YZr2N3 (Immm) was studied in r²SCAN, where its phonon-limited resistivity at 300 K along the best direction equals 16.53 μΩ cm.